Calculations on the reaction O-Mg(C5H5)* + NH3 → O-Mg(NH2)* + CpH (co-reactant's ligand exchange; following O-H* + MgCp2 → O-Mg(C5H5)* + CpH; the grafted Mg is bonded to one O and one OH of the surface) on hydroxylated (101) surface of α-cristobalite SiO2, 4.9 OH nm⁻², all single silanols (1.63 nm² surface cell) with transition-state theory on RPBE//r2SCAN+rVV10 (remark: r2SCAN+rVV10 missed its lab check on barriers) yield a log10 of the rate constant of crossing the barrier in s⁻¹ (from the adsorbed state, 400 °C) of 4.9.
With transition-state theory on RPBE//r2SCAN+rVV10, we obtain for the reaction H* + H* → H2(g) (recombinative desorption) at the two atoms of one dimer (Ge-H and Ge-H) on H-covered Si(001)-2×1, with its top two layers of Ge (2.36 nm² surface cell) (remark: r2SCAN+rVV10 missed its lab check on barriers; a higher saddle may lie on the way; a lower path may exist; other bonds change too; the surface rearranged as it relaxed) a log10 of the rate constant of crossing the barrier in s⁻¹ (400 °C) of -1.0, a log10 of the rate constant of crossing the barrier in s⁻¹ (600 °C) of 2.4, a log10 of the rate constant of crossing the barrier in s⁻¹ (800 °C) of 4.5 and a log10 of the rate constant of crossing the barrier in s⁻¹ (1000 °C) of 6.0.
With transition-state theory on r2SCAN+rVV10, we obtain for the etch step *RuO2Cl + *Cl → RuO2Cl2(g) (the Ru is an adatom, and takes Cl from the terrace) on Ru(0001) with 4.0 Cl/nm² on the terrace (1.01 nm² surface cell) (remark: not checked against measurements; a higher saddle may lie on the way; the products lie above the transition state) a log10 of the rate constant of crossing the barrier in s⁻¹ (25 °C) of 4.6, a log10 of the rate constant of crossing the barrier in s⁻¹ (250 °C) of 8.2 and a log10 of the rate constant of crossing the barrier in s⁻¹ (600 °C) of 10.2.
With transition-state theory on HSE06-D3(BJ)//r2SCAN+rVV10, we obtain for the reaction O-Hf(C5H5)(NMe2)2* + H2O → O-Hf(C5H5)(NMe2)(OH)* + HNMe2 (co-reactant's ligand exchange; following O-H* + HfCp(NMe2)3 → O-Hf(C5H5)(NMe2)2* + HNMe2; the grafted Hf is bonded to two O and one OH of the surface) on hydroxylated monoclinic HfO2(001) with 7.6 bridging OH/nm² (1.06 nm² surface cell) (remark: r2SCAN+rVV10 missed its lab check on barriers; a higher saddle may lie on the way; the barrier may be largely the molecule's release from another site) a log10 of the rate constant of crossing the barrier in s⁻¹ (from the adsorbed state, 300 °C) of 5.0 and a log10 of the rate constant of crossing the barrier in s⁻¹ (from the adsorbed state, 400 °C) of 6.1.
Calculations on the etch step (*C)3Si(OH) + HF(g) + HF(g) → (*C)2SiF(OH) + *CH + HF(g) (HF breaking the Si-C back bond, with a second HF as the proton's relay) on 4H-SiC(0001) surface with each topmost Si atom capped by one OH (0.98 nm² surface cell) with transition-state theory on HSE06-D3(BJ)//r2SCAN+rVV10 with a ωB97M-V cluster correction (remark: r2SCAN+rVV10 missed its lab check on barriers; on the hexagonally stacked one of this polytype's two terraces) yield a log10 of the rate constant of crossing the barrier in s⁻¹ (from the adsorbed state, 25 °C) of -47.6, a log10 of the rate constant of crossing the barrier in s⁻¹ (from the adsorbed state, 250 °C) of -21.8 and a log10 of the rate constant of crossing the barrier in s⁻¹ (from the adsorbed state, 600 °C) of -8.1.
With transition-state theory on HSE06-D3(BJ)//r2SCAN+rVV10 with a ωB97M-V cluster correction, we obtain for the etch step (*Si)2GeF2 → the surface without it + GeF2(g) (GeF2 leaving; once the site has reacted with 1 F2; Ge in place of the reacting Si atom) on F-terminated Si(100)-(2×1), one F per dimer atom (1.18 nm² surface cell) (remark: r2SCAN+rVV10 missed its lab check on barriers; the products lie above the transition state) a log10 of the rate constant of crossing the barrier in s⁻¹ (25 °C) of -23.4, a log10 of the rate constant of crossing the barrier in s⁻¹ (250 °C) of -7.2 and a log10 of the rate constant of crossing the barrier in s⁻¹ (600 °C) of 1.3.
Calculations on the etch step (*Ge)GeCl3 → *GeCl + GeCl2(g) (GeCl2 leaving; once the site has reacted with 2 HCl) on Ge(100)-(2×1), with one Cl on each dimer atom (1.28 nm² cell) with transition-state theory on rev-vdW-DF2//r2SCAN+rVV10 (remark: r2SCAN+rVV10 missed its lab check on barriers; includes the strain of a crowded layer) yield a log10 of the rate constant of crossing the barrier in s⁻¹ (25 °C) of 1.4, a log10 of the rate constant of crossing the barrier in s⁻¹ (250 °C) of 6.5 and a log10 of the rate constant of crossing the barrier in s⁻¹ (600 °C) of 9.2.
With transition-state theory on rev-vdW-DF2//r2SCAN+rVV10, we obtain for the reaction Sn (adatom) + Si (top layer) → Sn (top layer) + Si (adatom) (an adatom's exchange into the top layer) on clean Si(001)-2×1, strained by −3.0% in its plane (2.22 nm² cell) (remark: not checked against measurements) a log10 of the rate constant of crossing the barrier in s⁻¹ (400 °C) of 2.2, a log10 of the rate constant of crossing the barrier in s⁻¹ (600 °C) of 4.7, a log10 of the rate constant of crossing the barrier in s⁻¹ (800 °C) of 6.2 and a log10 of the rate constant of crossing the barrier in s⁻¹ (1000 °C) of 7.2.
With transition-state theory on r2SCAN+rVV10, we obtain for the reaction CH3* + H* → CH4(g) (recombinative desorption) at two bonded surface atoms (Ga-CH3 and As-H) on otherwise clean In0.5Ga0.5As(110) (1.46 nm² cell) (remark: this method missed its lab check on barriers; a higher saddle may lie on the way; one random arrangement of the alloy) a log10 of the rate constant of crossing the barrier in s⁻¹ (400 °C) of 2.2, a log10 of the rate constant of crossing the barrier in s⁻¹ (550 °C) of 4.1 and a log10 of the rate constant of crossing the barrier in s⁻¹ (700 °C) of 5.5.
Calculations on the etch step *CuBr + *Br → CuBr2(g) (the Cu is an adatom, and takes Br from the terrace) on Cu(111) with 1.1 Br per nm² on its terrace (0.88 nm² cell) with transition-state theory on RPBE//r2SCAN+rVV10 (remark: not checked against measurements; a higher saddle may lie on the way; the products lie above the transition state) yield a log10 of the rate constant of crossing the barrier in s⁻¹ (25 °C) of 11.1, a log10 of the rate constant of crossing the barrier in s⁻¹ (250 °C) of 11.7 and a log10 of the rate constant of crossing the barrier in s⁻¹ (600 °C) of 12.0.
With transition-state theory on RPBE//r2SCAN+rVV10, we obtain for the reaction Hf-N-H* + AlCl3 → Hf-N-AlCl2* + HCl (next cycle's ligand exchange; following N-H* + HfCl4 → N-HfCl3* + HCl and then N-HfCl3* + NH3 → N-HfCl2(NH2)* + HCl and then N-HfCl2(NH2)* + NH3 → N-HfCl(NH2)2* + HCl and then N-HfCl(NH2)2* + NH3 → N-Hf(NH2)3* + HCl; the grafted Hf is bonded to one N and two NH2 of the surface) on β-Si3N4(0001) with 6.0 NH2 and 6.0 NH per nm² (1.50 nm² cell) (remark: r2SCAN+rVV10 missed its lab check on barriers; the products lie above the transition state; the saddle may be that of another motion) a log10 of the rate constant of crossing the barrier in s⁻¹ (from the adsorbed state, 100 °C) of 2.0, a log10 of the rate constant of crossing the barrier in s⁻¹ (from the adsorbed state, 200 °C) of 4.4, a log10 of the rate constant of crossing the barrier in s⁻¹ (from the adsorbed state, 300 °C) of 6.0 and a log10 of the rate constant of crossing the barrier in s⁻¹ (from the adsorbed state, 400 °C) of 7.1.
Calculations on the reaction O-H* + O-Hf(NEtMe)3* → (O)2Hf(NEtMe)2* + HNEtMe (later ligand exchange; following O-H* + Hf(NEtMe)4 → O-Hf(NEtMe)3* + HNEtMe; the grafted Hf is bonded to two O of the surface) on hydroxylated monoclinic ZrO2(-111) with 4.5 bridging OH/nm² (1.33 nm² surface cell) with transition-state theory on r2SCAN+rVV10 (remark: this method missed its lab check on barriers; the products lie above the transition state) yield a log10 of the rate constant of crossing the barrier in s⁻¹ (100 °C) of -0.6, a log10 of the rate constant of crossing the barrier in s⁻¹ (200 °C) of 2.3, a log10 of the rate constant of crossing the barrier in s⁻¹ (300 °C) of 4.2 and a log10 of the rate constant of crossing the barrier in s⁻¹ (400 °C) of 5.6.